Calculated properties

Q: What does r2SCAN-D4/SMD//B3LYP-D4 give for the aqueous cleavage of the Si-N bond of Si(NH2)3-NHSiF3 (a cluster model of silicon nitride) by HF2⁻ (3 further explicit waters, etchant at 1 mol/L, associative path) (remark: this method missed its lab check; in ωB97M-V/SMD it lies below a neighboring minimum, so is no barrier from that side)?
A: The Gibbs energy of the third transition state relative to the separated reactants (Si-N breaks and H transfer, 25 °C) is 29.5 kJ/mol.

Q: What does LC-ωPBE-D3(BJ)/SMD//B3LYP-D4 give for the aqueous cleavage of the Si-N bond of Si(NH2)3-NHSi(OH)3 (a cluster model of silicon nitride) by water (3 further explicit waters, in pure water, associative path) (remark: this method missed its lab check; in ωB97M-V/SMD it lies below a neighboring minimum, so is no barrier from that side)?
A: The Gibbs energy of the third transition state relative to the separated reactants (H transfer, 25 °C) is 7.3 kJ/mol and the Gibbs energy of the fourth transition state relative to the separated reactants (H transfer, 25 °C) is 3.9 kJ/mol.